Calculated properties

[DFT (r2SCAN)] Ba₂Au₂BiSb (#187): magnetic moment = 0.00 μB/atom
[DFT (r2SCAN)] Ru₂O₅ (#15), bands: r2scan: energy width W of the d bands nearest the Fermi level = 3.20 eV, largest hopping integral in the frontier d bands = 0.560 eV, spread in frontier d-orbital energies ε_d = 0.32 eV